r²SCAN+rVV10 predicts that the etch step *AsH + HCl(g) → Cl (on 1 In) + *AsH-H (HCl splitting its H-Cl bond; once the site has reacted with 1 HCl) on bare In0.5Ga0.5As(110) (1.46 nm² cell) (remark: the alloy is an ordered stand-in) has a As-H distance at the transition state (a bond that the reaction forms) of 1.77 Å, a scissile Cl–H bond length in the transition structure of 1.65 Å and a lower bound on the wavenumber of the unstable (imaginary) mode at the TS of 528 cm^-1.